BaPd4In6 [P-6m2] by r²SCAN -> mean Bader charge (Ba) 1.26 e, mean Bader charge (Pd) -0.80 e, mean Bader charge (In) 0.33 e
SmH2Br [No. 166] by r2SCAN+rVV10 -> mean Bader charge (Sm) 1.90 e, mean Bader charge (H) -0.62 e, mean Bader charge (Br) -0.65 e
ordered Hf0.5Zr0.5Sb0.5P0.5 [No. 164] by r²SCAN -> mean Bader charge (Hf) 1.63 e, mean Bader charge (Zr) 1.58 e, mean Bader charge (Sb) -1.28 e, mean Bader charge (P) -1.93 e
Nb6W2Mo [No. 12] by r²SCAN -> mean Bader charge (Nb) 0.29 e, mean Bader charge (W) -0.73 e, mean Bader charge (Mo) -0.30 e
Sr2Mg2Zn15 [No. 166] by r²SCAN -> mean Bader charge (Sr) 1.29 e, mean Bader charge (Mg) 1.49 e, mean Bader charge (Zn) -0.37 e
Ca2Pt3ZnAl4 [No. 115] by r²SCAN -> mean Bader charge (Ca) 1.43 e, mean Bader charge (Pt) -3.00 e, mean Bader charge (Zn) -0.65 e, mean Bader charge (Al) 1.70 e
NaBaZrF7 [No. 62] by r²SCAN -> mean Bader charge (Na) 0.92 e, mean Bader charge (Ba) 1.76 e, mean Bader charge (Zr) 2.85 e, mean Bader charge (F) -0.79 e
Ti3Nb3GeSi2 [P-62m] by r²SCAN -> mean Bader charge (Ti) 1.15 e, mean Bader charge (Nb) 0.56 e, mean Bader charge (Ge) -1.83 e, mean Bader charge (Si) -1.66 e
Hf6AlSn [No. 123] by r²SCAN -> mean Bader charge (Hf) 0.41 e, mean Bader charge (Al) -0.94 e, mean Bader charge (Sn) -1.51 e
Sc2CoNiAl [No. 44] by r²SCAN -> mean Bader charge (Sc) 1.49 e, mean Bader charge (Co) -1.99 e, mean Bader charge (Ni) -1.86 e, mean Bader charge (Al) 0.88 e
Ru2PdGa3 [No. 123] by r²SCAN -> mean Bader charge (Ru) -0.61 e, mean Bader charge (Pd) -0.52 e, mean Bader charge (Ga) 0.58 e
C38H38O4 [P-1] by r2SCAN+rVV10 -> mean Bader charge (C) 0.02 e, mean Bader charge (H) 0.10 e, mean Bader charge (O) -1.18 e
C16H16BLiO20 [I-4] by r2SCAN+rVV10 -> mean Bader charge (Li) 0.92 e, mean Bader charge (H) 0.09 e, mean Bader charge (B) 2.42 e, mean Bader charge (C) 1.24 e, mean Bader charge (O) -1.23 e
Li4Ba3P4 [No. 71] by r²SCAN -> mean Bader charge (Li) 0.86 e, mean Bader charge (Ba) 1.26 e, mean Bader charge (P) -1.81 e
RbCeMnS3 [No. 63] by r2SCAN+rVV10 -> mean Bader charge (Rb) 0.83 e, mean Bader charge (Ce) 1.86 e, mean Bader charge (Mn) 1.12 e, mean Bader charge (S) -1.27 e
ordered TiGe1.5Si0.5 [No. 51] by r²SCAN -> mean Bader charge (Ti) 1.30 e, mean Bader charge (Ge) -0.73 e, mean Bader charge (Si) -0.41 e